First-principles data

1. (100) RbNa₂AuO₂ surface in Pnnm, #58, film thickness 11.2 Å: HSE06 theoretical smallest direct gap 2.383 eV
2. SiGe₇ in Cm, #8: PET-OMat-S (machine-learned potential) volume 23.4 Å³/atom
3. cuprous oxide (Cu₂O) in Pn3̄m, #224, point defect In(Cu), site fraction 1/32: r²SCAN substitution energy 0.16 eV
4. D024 TiPt₃ in P6₃/mmc, #194, point defect Zn(Pt) (site 2 of 2), site fraction 1/24: r2SCAN+SOC density of states within about 0.4 eV of the Fermi level 0.535 states/eV per atom
5. U3Fe2Si7 in P2/m, Zr substituting for U (next to 2 Fe and 12 Si), 1 in 6: PBEsol+SOC (remark: doubtful) density of states within about 0.4 eV of the Fermi level 1.190 states/eV per atom, net spin moment of the cell 3.939 μB, largest spin moment on one atom 1.006 μB, largest orbital moment on one atom, in size 1.395 μB
6. CaIrGa₃ in I4mm, #107: GGA-PBEsol bulk modulus 81 GPa
7. Mo3Zn2N in P4132, (001) surface, 5.0 Å film: r2SCAN+D3(BJ) theoretical band gap 0.00 eV
8. In₂Ga₂Al₃N₇ in R3m, #160, point defect Si(Al) (site 2 of 3), 16.7% Si substitution: LDA (remark: doubtful) net spin moment of the cell 0.000 μB, largest spin moment on one atom 0.000 μB
9. Ba2CaMgPt4Ga4 in C2/m: vdW-DF-C09 (remark: doubtful: it includes the strain energy of another functional's geometry) energy of mixing from BaCaPt2Ga2 and BaMgPt2Ga2 in the P-3m1 structure 7.667 meV/atom
10. In₂BAs₃ in P3m1, #156, point defect Fe(In) (site 4 of 4), site fraction 1/16: GGA-PBEsol (remark: doubtful) net spin moment of the cell 3.075 μB, largest spin moment on one atom 2.299 μB
11. Li₈TeSe₃O₁₆ in P2, #3: GGA-PBEsol density 3.988 g/cm³, mean distance to the nearest neighbour 1.842 Å, lattice constant a 5.917 Å, lattice constant b 5.930 Å, lattice constant c 8.023 Å, β of the conventional cell 90.59 °
12. RhPdCuIn in F-43m, neutral In vacancy, 32-atom cell, from the pure elements: GGA-PBEsol (remark: doubtful) defect formation energy 3.69 eV
13. Ga7P2As4Sb in Cm, neutral As-on-Ga antisite (site 2 of 7), 42-atom cell, from the pure elements: GGA-PBEsol defect formation energy 1.95 eV
14. MgNbRuAl in F-43m: GGA-PBEsol theoretical widest gap near the Fermi level 0.318 eV, theoretical gap between filled and empty levels 0.318 eV
15. BaMg₄Ge₂Si in P4/mmm, #123, neutral point defect V(Ge), vs. pure elements, 32 atoms/cell: PET-OMAD-S (machine-learned potential) defect formation energy 1.71 eV
16. Ba₅V₅O₁₄ in P3̄m1, #164, point defect Y(V) (site 1 of 3), site fraction 1/5: r²SCAN lattice constant a 5.832 Å, lattice constant c 12.42 Å, mean distance from the doped site to its 6 nearest neighbours 2.202 Å, change in volume per atom 5.351 %
17. FeCoSn₄ in I422, #97, neutral point defect Sn(Fe), 24-site supercell: r²SCAN (remark: doubtful) net spin moment of the cell 10.94 μB
18. YScCu₂O₂Se₂ in P4mm, #99, neutral point defect Cu(Se) (site 2 of 2), vs. pure elements, 32 atoms/cell: PET-OMat-S (machine-learned potential) defect formation energy 2.96 eV
19. Ti₆As₂O in C2/m, #12: LDA (remark: doubtful: it includes the strain energy of another functional's geometry) energy of formation -1.29 eV/atom
20. (110) Ta₂Ru₃Al surface in P4/mmm, #123, film thickness 8.8 Å: HSE06 theoretical band gap 0.00 eV
21. (010) CaIrO₄ surface in P2₁/c, #14, film thickness 7.7 Å: r²SCAN (remark: doubtful) density of states within about 0.2 eV of the Fermi level 0.198 states/eV per atom, spin polarisation near the Fermi level 60.00 %
22. CoNi5 in Cmmm: EAM (force field) lowest optical phonon at the zone centre (negative if imaginary) 165.8 cm⁻¹
23. Rb₂Tl₄TaNbSe₈ in P4̄2m, #111: r²SCAN volume 33.0 Å³/atom
24. Mg3Hf2 in R-3m, (11-20) surface, 9.5 Å film: GGA-PBEsol work function 3.47 eV
25. BeCd₂O₃ in Cmc2₁, #36: HSE06 volume 12.1 Å³/atom
26. HfCo₄Ge₆ in I4̄2m, #121: vdW-DF-cx density of states within about 0.4 eV of the Fermi level 0.518 states/eV per atom
27. (110) SrCa₂Al surface in P4/mmm, #123, film thickness 8.0 Å: GGA-PBEsol density of states within about 0.2 eV of the Fermi level 1.026 states/eV per atom
28. FeIr₈ in I4/mmm, #139: GGA-PBEsol density of states within about 0.2 eV of the Fermi level 0.928 states/eV per atom, spin polarisation near the Fermi level 7.95 %, shear modulus (Hill average) 227.0 GPa, Young's modulus (Hill average) 561.3 GPa, elastic constant C11 685.4 GPa, elastic constant C12 143.9 GPa
29. MoAl₄ in Cm, #8, point defect Bi(Mo) (11-fold site), site fraction 1/6: LDA density of states within about 0.4 eV of the Fermi level 0.330 states/eV per atom
30. Mo₂Ir₃Co₃ in P6̄m2, #187, point defect Re(Mo) (site 1 of 2), site fraction 1/6: LDA density of states within about 0.4 eV of the Fermi level 0.929 states/eV per atom, spin polarisation near the Fermi level 1.98 %, net spin moment of the cell 3.637 μB, largest spin moment on one atom 0.457 μB
31. TiVPtSe₆ in Cm, #8: r2SCAN+D3(BJ) volume 21.4 Å³/atom
32. (100) TaRh₂ surface in Cmmm, #65, film thickness 5.8 Å: GGA-PBEsol work function 4.76 eV